The (102) surface of TcFe4 (Fmmm) was studied in r2SCAN meta-GGA, where its vacuum work function equals 3.94 eV.
Within r2SCAN meta-GGA, Ta4Nb2W3 (P-3m1) is found to have a degree of current spin polarization (negative when minority-spin dominated) of 0.00 %, a min. plasma freq. over all directions of 6.21 eV, a largest plasma energy ħω_p along any direction of 7.07 eV, a ρλ product of 6.7 10⁻¹⁶ Ω m², a resistivity times electron mean free path along the axis where the product is smallest of 6.3 10⁻¹⁶ Ω m² and a ρλ along the worst axis of 7.7 10⁻¹⁶ Ω m².
A neutral In-site vacancy (V_{In}) in AgMg2InTe4 (I-42m) (In-rich) was studied in r2SCAN meta-GGA, where its E_form equals 3.52 eV.
CsUVO6 (P2_1/c) was studied in r2SCAN+rVV10, where its ρ equals 5.59 g/cm^3, its energy relative to competing phases equals -64 meV/atom and its atomisation energy per atom equals 6.17 eV atom⁻¹. When it is measured, the density is 5.51 g/cm³ (margaritasite).
A (10-11) slab of HgInAsSe (R3m) was studied in r2SCAN meta-GGA, where its surface energy per unit area equals 0.47 J m-2.
ThMo2Si2C (P4/mmm) was studied in r2SCAN meta-GGA, where its ΔHf equals -0.55 eV atom⁻¹.
RhIrO4 (Cmmm) was studied in r2SCAN meta-GGA, where its largest atomic magnetic moment equals 0.18 μ_B, its magnetisation μ0M equals 0.00 T, its absolute value of the spin polarization at EF equals 0.00 % and its energy advantage of parallel spin alignment over the best alternative arrangement equals -6 meV per magnetic atom.
Within r2SCAN meta-GGA, Gd3InTa12O36 (Cm) is found to have a volume of 12.4 Å³ per atom.
RbYCdS3 (Cmcm) was studied in r2SCAN+rVV10, without spin-orbit coupling, over all directions, where its electron effective mass equals 0.61 m₀.
A (001) slab of Ba2SrTi2O7 (I4/mmm) was studied in r2SCAN meta-GGA, where its surface energy per unit area equals 0.40 J m-2.
Within an optimally tuned hybrid (PBE-based), CsSbSe2 (P21/c) is found to have a tuned short-range Hartree–Fock exchange fraction of 28.9 % and a second central moment of the Wannier function used in the tuning procedure of 2.82 Å².
Within G0W0@r2SCAN (with r2SCAN's spin-orbit coupling added), CdZn4Se4S (I-4) is found to have a calculated Eg^dir (G0W0+SOC) of 2.54 eV and a calculated energy of the minimum direct gap above Eg in G₀W₀ with SO coupling of 0.00 eV.
Within r2SCAN+rVV10, Cs2MgSnTe4 (I-42m) is found to have a volume of 38.7 Å³ per atom.
The (001) surface of Cd4TeSeS2 (I-42m) was studied in r2SCAN+rVV10, where its surface energy per unit area equals 0.59 J m-2.
Within r2SCAN meta-GGA, a (001) slab of alpha-Ta5Si3 (slab: large) is found to have an E_ads(N) from r2SCAN of -3.33 eV.
Within r2SCAN+rVV10, ordered AlSb0.5As0.5 (I-42d) is found to have a shear modulus G of 38 GPa and an elastic modulus of 95 GPa.
Ta3TeI7 (P6_3mc) was studied in the study of doping limits (r2SCAN+rVV10, against HSE06's band edges), where its EC − EF at the n-type doping limit equals -0.13 eV and its p-type dopability limit above the valence band edge equals -0.06 eV.
Tm2SnTe (I41/amd) was studied in r2SCAN meta-GGA, where its ρ equals 8.46 g/cm^3, its energy relative to competing phases equals -6 meV/atom and its DOS at EF equals 0.14 per eV per atom.
Hf3SiN2 (P6_3/mmc) was studied in DFT (PBEsol), where its ρ equals 12.19 g/cm^3, its energy relative to competing phases equals 117 meV/atom and its DOS at EF equals 0.27 per eV per atom.
AgVTeO6 (P-31c) was studied in HSE06 hybrid DFT, where its calculated VBM–CBM gap equals 1.10 eV.
A (111) slab of HgPb3 (P4/mmm) was studied in r2SCAN meta-GGA, where its vacuum work function equals 4.00 eV.
Ni5Pt6 (P1) was studied in r2SCAN meta-GGA, where its degree of elongation of the equilibrium particle shape equals 1.028, its flatness of the Wulff polyhedron equals 1.01, its mean surface energy of the equilibrium morphology equals 1.82 J m-2, its E_form (5 nm NP) equals 0.120 eV atom⁻¹ and its ECS sphericity equals 0.91.
Within r2SCAN+rVV10, a (0001) slab of Cs2Na2Bi (R-3m) is found to have a surface energy per unit area of 0.11 J m-2.
Hf2Nb2C3 (R-3m) was studied in DFT (PBEsol), where its shear modulus G equals 137 GPa and its elastic modulus equals 345 GPa.
Within r2SCAN+rVV10, Ca2ZrO4 (Pbam) is found to have a ρ of 4.26 g/cm^3, an energy relative to competing phases of -6 meV/atom and an atomisation energy per atom of 6.66 eV atom⁻¹.
PrFe3(BO3)4 (R32) was studied in r2SCAN+U, where its ρ equals 4.40 g/cm^3 and its energy relative to competing phases equals 12 meV/atom.
ordered Sc0.5Ga0.5N (P3m1) was studied in r2SCAN meta-GGA, where its shear modulus G equals 94 GPa and its elastic modulus equals 240 GPa.
Within r2SCAN meta-GGA, RbScO2 (R-3m) is found to have a magnetic moment of 0.00 μ_B/atom.
CrGa4 (Im-3m) was studied in r2SCAN meta-GGA, where its magnetic moment equals 0.00 μ_B/atom.
Within r2SCAN meta-GGA, Mg3Rh2Cd3 (R3m) is found to have a magnetic moment of 0.00 μ_B/atom.
LiAuS (Fddd) was studied in G0W0 with spin-orbit coupling, where its calculated VBM–CBM gap equals 2.14 eV.
Within r2SCAN meta-GGA, Ga2SiTe (I-42d) is found to have a calculated minimum direct band gap of 1.24 eV.